First-principles data

RuCp2 adsorbed on Ru(10-15) precovered with 8.9 NH per nm², periodic surface cell of 1.69 square nanometres by r2SCAN+rVV10//rev-vdW-DF2 (remark: the same calculation in rev-vdW-DF2 missed its lab check on clean surfaces) -> Ead (negative = bound) -1.04 eV